compound; symmetry; method; remark; E_mix (ref. ScAuAg and ScPdAg, both I4mm) [meV per atom]
Sc2PdAuAg2; Amm2; DFT (LDA); doubtful: it includes the strain energy of another functional's geometry; -3.378